According to ωB97M-V//ωB97X-D3(BJ), the gas-phase unimolecular decomposition of the W(CO)₅ cation to the W(CO)₄ cation and neutral CO (remark: not checked against measurements; far from the other functionals) has a dissociation energy at 0 K of 1.76 eV.
At the r2SCAN level, interstitial H in amorphous In-Ga-Zn-O with an In:Ga:Zn atomic ratio of 1:3:6 (charge -1, H bonded to an O whose Zn neighbours lie at 1.97, 2.10, 2.12 Å, next O at 2.1 Å from the H) (remark: a learned potential made the glass; this method's wavenumbers just missed their lab check) shows a harmonic O-H stretch wavenumber of 3588 cm-1, a O-H bond length of 0.973 Å and a Bader charge of H of 0.61 e.